Within PBEsol on HSE06 geometries, an arsenic antisite on the gallium site paired with a missing gallium atom in gallium arsenide (GaAs) (charge 0, spin 1/2, about C1 symmetry, nucleus: As with 4 Ga at 2.45 to 2.47 Å, 4.05 Å from the atom with the most spin) (remark: probably depends on the cell's size) is found to have a spin density integrated over the atom's Voronoi cell of 0.036 electrons.
Copper incorporated on the yttrium sublattice in cubic yttrium oxide (charge -1, spin 1/2, on the Y site with 6 O at a mean 2.28 Å, about C1 symmetry, nucleus: Y with 6 O at 2.24 to 2.32 Å, 3.29 Å from the atom with the most spin) was studied in PBEsol on HSE06 geometries, where its spin density integrated over the atom's Voronoi cell equals -0.001 electrons.
Within HSE06, the chlorine interstitial in silicon (Si) (charge 0, spin 1/2, about C2 symmetry, nucleus: Si with 4 Si at 2.34 to 2.36 Å, 5.43 Å from the atom with the most spin, mean of 2 alike) (remark: the cell is far too small for this state; sensitive to the k-mesh) is found to have a spin density integrated over the atom's Voronoi cell of 0.009 electrons, a l = 0 projected spin population in the atom's PAW sphere of 0.002 electrons and a p contribution to the site's PAW-sphere spin magnetisation of 0.002 electrons.
Chlorine incorporated on the carbon sublattice paired with nitrogen incorporated on the carbon sublattice in 4H-silicon carbide (4H polytype, charge +1, spin 1/2, on the hexagonal site of C and the hexagonal site of C, about C1 symmetry, nucleus: C with 4 Si at 1.87 to 1.90 Å, 4.41 Å from the atom with the most spin) was studied in r2SCAN on HSE06 geometries, where its spin density integrated over the atom's Voronoi cell equals 0.015 electrons.
Nitrogen incorporated on the oxygen sublattice paired with titanium incorporated on the hafnium sublattice in HZO (HfZrO$_{4}$) (Pc) (polar orthorhombic phase, Hf and Zr in alternate (001) planes, charge 0, spin 1/2, on the O site with 2 Hf and 1 Zr at a mean 2.11 Å, about C1 symmetry, nucleus: Zr with 6 O at 2.02 to 2.27 Å and 1 N at 2.29 Å, 2.29 Å from the atom with the most spin) was studied in DD-PBE0 on HSE06 geometries (remark: this charge is never the stable one), where its spin density integrated over the atom's Voronoi cell equals -0.005 electrons.
Ga on Si's site next to Zr on Si's site in alpha-quartz SiO2 (P3221) (charge 0, spin 1/2, about C1 symmetry, nucleus: Si with 4 O at 1.60 to 1.62 Å, 3.46 Å from the atom with the most spin) was studied in PBEsol on HSE06 geometries (remark: HSE06, which gave the structure, may spread the hole too far), where its spin density integrated over the atom's Voronoi cell equals 0.000 electrons.
Iron incorporated on the gallium sublattice paired with zinc incorporated on the gallium sublattice in gallium nitride (GaN) (charge 0, spin 2, about C1 symmetry, nucleus: Fe with 4 N at 1.87 to 1.95 Å, part of the defect and with the most spin) was studied in PBEsol on HSE06 geometries, where its spin density integrated over the atom's Voronoi cell equals 3.262 electrons.
Within HSE06, Ba on Hf's site next to interstitial Li in monoclinic HfO2 (P21/c) (charge 0, spin 1/2, about C1 symmetry, nucleus: Hf with 7 O at 1.96 to 2.30 Å, 2.3 Å from the atom with the most spin) (remark: this charge is never the stable one) is found to have a spin density integrated over the atom's Voronoi cell of -0.012 electrons, a p contribution to the site's PAW-sphere spin magnetisation of -0.001 electrons and a d-orbital spin population in the atom's PAW sphere of -0.011 electrons.
Silicon incorporated on the aluminum sublattice paired with silicon incorporated on the aluminum sublattice in α-alumina (R$\bar{3}$c) (charge +1, spin 1/2, about C1 symmetry, nucleus: Si with 6 O at 1.70 to 1.89 Å, part of the defect, 3.77 Å from the atom with the most spin) was studied in DD-PBE0 on HSE06 geometries (remark: this charge is never the stable one), where its spin density integrated over the atom's Voronoi cell equals 0.006 electrons.
The sulfur–vacancy pair in germanium (Ge) (at the measured lattice, charge -1, spin 1/2, about Cs symmetry, nucleus: Ge with 4 Ge at 2.45 to 2.51 Å, 4.44 Å from the atom with the most spin, mean of 2 alike) was studied in HSE06 (remark: probably depends on the cell's size; sensitive to the k-mesh), where its spin density integrated over the atom's Voronoi cell equals 0.014 electrons, its l = 0 projected spin population in the atom's PAW sphere equals 0.002 electrons and its p contribution to the site's PAW-sphere spin magnetisation equals 0.007 electrons.
Sc on La's site in hexagonal La2O3 (P-3m1) (charge -1, spin 1/2, about Cs symmetry, nucleus: La with 7 O at 2.36 to 2.87 Å, 3.8 Å from the atom with the most spin, mean of 2 alike) was studied in HSE06 (remark: the cell is far too small for this state), where its spin density integrated over the atom's Voronoi cell equals 0.061 electrons, its p contribution to the site's PAW-sphere spin magnetisation equals 0.002 electrons, its d-orbital spin population in the atom's PAW sphere equals 0.025 electrons and its f-projected spin magnetization within the atom's PAW sphere equals 0.008 electrons.
Within PBEsol on HSE06 geometries, zinc incorporated on the aluminum sublattice paired with zirconium incorporated on the aluminum sublattice in aluminum nitride (AlN) (charge -1, spin 1/2, about Cs symmetry, nucleus: Al with 4 N at 1.84 to 1.90 Å, 3.26 Å from the atom with the most spin, mean of 2 alike) is found to have a spin density integrated over the atom's Voronoi cell of 0.009 electrons.
Within DD-PBE0 on HSE06 geometries, the cobalt interstitial in zincblende SiGe (an ordered alloy, charge +1, spin 1, about Td symmetry, nucleus: Ge with 4 Si at 2.40 Å, 4.86 Å from the atom with the most spin, mean of 4 alike) is found to have a spin density integrated over the atom's Voronoi cell of -0.002 electrons.
Chlorine incorporated on the oxygen sublattice paired with hafnium incorporated on the zirconium sublattice in m-zirconia (charge 0, spin 1/2, on the O site with 3 Zr at a mean 2.09 Å, about C1 symmetry, nucleus: Zr with 7 O at 2.03 to 2.32 Å, 4.02 Å from the atom with the most spin) was studied in DD-PBE0 on HSE06 geometries, where its spin density integrated over the atom's Voronoi cell equals 0.024 electrons.
Within DD-PBE0 on HSE06 geometries, Ag on Zn's site next to N on O's site in wurtzite ZnO (P63mc) (charge +3, spin 1/2, about Cs symmetry, nucleus: Ag with 2 O at 2.00 Å and 1 N at 2.04 Å, part of the defect, 2.04 Å from the atom with the most spin) is found to have a spin density integrated over the atom's Voronoi cell of -0.095 electrons.
Aluminum incorporated on the silicon sublattice paired with aluminum incorporated on the silicon sublattice in disilicon dinitride oxide (Si$_{2}$N$_{2}$O) (Cmc2$_{1}$) (charge -1, spin 1/2, about C1 symmetry, nucleus: Si with 1 O at 1.63 Å and 3 N at 1.71 to 1.73 Å, 4.33 Å from the atom with the most spin) was studied in PBEsol on HSE06 geometries, where its spin density integrated over the atom's Voronoi cell equals 0.002 electrons.
Aluminum incorporated on the silicon sublattice paired with nitrogen incorporated on the oxygen sublattice in hafnium silicate (HfSiO$_{4}$) (I4$_{1}$/amd) (charge +3, spin 1/2, about C1 symmetry, nucleus: Hf with 8 O at 2.07 to 2.64 Å, 3.44 Å from the atom with the most spin) was studied in r2SCAN on HSE06 geometries, where its spin density integrated over the atom's Voronoi cell equals 0.013 electrons.
Within HSE06, C on Si's site next to Ti on Si's site in β-Si3N4 (P63/m) (charge +1, spin 1/2, about C1 symmetry, nucleus: Ti with 4 N at 1.85 to 1.97 Å, part of the defect, 3.33 Å from the atom with the most spin) is found to have a spin density integrated over the atom's Voronoi cell of -0.003 electrons and a d-orbital spin population in the atom's PAW sphere of -0.002 electrons.
Germanium incorporated on the gallium sublattice paired with zinc incorporated on the gallium sublattice in beta-gallium oxide (charge +1, spin 1/2, on the Ga site with 4 O at a mean 1.84 Å and the Ga site with 4 O at a mean 1.84 Å, about C1 symmetry, nucleus: Ga with 6 O at 1.93 to 2.07 Å, 2.03 Å from the atom with the most spin) was studied in PBEsol on HSE06 geometries, where its spin density integrated over the atom's Voronoi cell equals -0.004 electrons.
A substitutional nickel atom in cubic diamond (carbon) (charge 0, spin 1, about C3v symmetry, nucleus: Ni with 4 C at 1.76 to 1.77 Å, part of the defect and with the most spin) was studied in HSE06, where its spin density integrated over the atom's Voronoi cell equals 0.819 electrons, its l = 0 projected spin population in the atom's PAW sphere equals 0.001 electrons, its p contribution to the site's PAW-sphere spin magnetisation equals 0.168 electrons and its d-orbital spin population in the atom's PAW sphere equals 0.590 electrons.
Manganese incorporated on the titanium sublattice in antiferrodistortive strontium titanate (charge -1, spin 2, about C1 symmetry, nucleus: Ti with 6 O at 1.80 to 2.05 Å, 3.89 Å from the atom with the most spin) was studied in r2SCAN on HSE06 geometries (remark: some of the distortion may be the host's own), where its spin density integrated over the atom's Voronoi cell equals 0.034 electrons.
Within HSE06, In on P's site in zinc-blende InP (F-43m) (charge +2, spin 1, about C3v symmetry, nucleus: P with 4 In at 2.55 to 2.56 Å, 8.15 Å from the atom with the most spin, mean of 3 alike) (remark: the ground state is unsure) is found to have a spin density integrated over the atom's Voronoi cell of 0.012 electrons, a l = 0 projected spin population in the atom's PAW sphere of 0.001 electrons and a p contribution to the site's PAW-sphere spin magnetisation of 0.007 electrons.
Manganese incorporated on the tin sublattice in rutile tin dioxide (P4$_{2}$/mnm) (charge -1, spin 2, about C2h symmetry, nucleus: Mn with 6 O at 1.95 to 2.12 Å, part of the defect and with the most spin) was studied in PBEsol on HSE06 geometries, where its spin density integrated over the atom's Voronoi cell equals 3.567 electrons.